r2SCAN+rVV10 run on shorted MIM capacitor with a wurtzite Al₀.₆₇Sc₀.₃₃N(0001) dielectric and Mo(110) electrodes, 8 cation planes thick, ordered alloy with zigzag chains of the rarer cation, bcc Mo strained to fit the film, abrupt single-domain model, with Pt in place of the metal of the electrode's first plane at its top interface, polarized away from the top interface (remark: the same calculation in HSE06 missed its lab check; an electrode reconstructed) finished: electron barrier (interface that the polarization points away from) = 1.89 eV, electron barrier (interface that the polarization points toward) = 1.34 eV, hole barrier (interface that the polarization points away from) = 1.27 eV, hole barrier (interface that the polarization points toward) = 1.82 eV
LDA on r2SCAN+rVV10 geometries run on a shorted capacitor of polar (Pca21) HfO2 (111) between Ru(0001) electrodes, 6 cation planes thick, hcp Ru strained to fit the film, abrupt single-domain model, polarization counted from cubic fluorite, with 1/2 O added and 1/2 H added for each outermost cation at its top interface, polarized away from the top interface (remark: the same calculation in HSE06 missed its lab check) finished: electron barrier (interface that the polarization points away from) = 2.12 eV, electron barrier (interface that the polarization points toward) = 1.95 eV, hole barrier (interface that the polarization points away from) = 2.14 eV, hole barrier (interface that the polarization points toward) = 2.31 eV
PBEsol on r2SCAN+rVV10 geometries run on T-phase (P4mm) PbTiO₃ (001) layer between two grounded Cu (001) contacts, 16 cation planes thick, ending in TiO2 below and PbO above, fcc Cu strained to fit the film, abrupt single-domain model, polarized toward the top interface, reached by spontaneous reversal from the opposite polarity (remark: the same calculation in HSE06 missed its lab check; the electrode is strained by up to 8.7%; a band edge is near the Fermi level in r2SCAN+rVV10, so carriers may spill into the film) finished: electron barrier (interface that the polarization points away from) = 0.76 eV, electron barrier (interface that the polarization points toward) = 0.12 eV, hole barrier (interface that the polarization points away from) = 0.91 eV, hole barrier (interface that the polarization points toward) = 1.54 eV
LDA on r2SCAN+rVV10 geometries run on Au(111)/Al₀.₆₇Sc₀.₃₃N(0001)/Pt(111) capacitor, listed top to bottom, with wurtzite Al₀.₆₇Sc₀.₃₃N, short-circuited, 8 cation planes thick, ordered alloy with zigzag chains of the rarer cation, fcc Pt and fcc Au strained to fit the film, abrupt single-domain model, polarized toward the top interface (remark: the same calculation in HSE06 missed its lab check) finished: electron barrier (interface that the polarization points away from) = 1.42 eV, electron barrier (interface that the polarization points toward) = 1.13 eV, hole barrier (interface that the polarization points away from) = 1.22 eV, hole barrier (interface that the polarization points toward) = 1.50 eV